First-principles data

PET-MAD-S 1.6 (machine-learned potential) gives the (11-20) surface of HgZnSe2 (R3m) (4.1 Å film) an E_surf of 0.23 J/m2.